Within transition-state theory on optB88-vdW//r2SCAN+rVV10 (no better than guessing on published processes), the initial uptake of bis(ethylcyclopentadienyl)ruthenium with no inhibitor on bare Ru(0001) versus β-Si3N4(0001) with 6.0 Si-H and 6.0 NH per nm² (precursor at 10 Pa) (remark: r2SCAN+rVV10 missed its lab check on sticking probabilities; first steps on ideal surfaces, not a film's selectivity; this approach missed its lab check on selectivity; uptake on Ru(0001) may be too high) is found to have a lg of the Ru(0001)/H-terminated Si₃N₄ uptake rate ratio at 150 °C of 25.2, a lg of the Ru(0001)/H-terminated Si₃N₄ uptake rate ratio at 250 °C of 21.3 and a lg of the Ru(0001)/H-terminated Si₃N₄ uptake rate ratio at 350 °C of 18.6.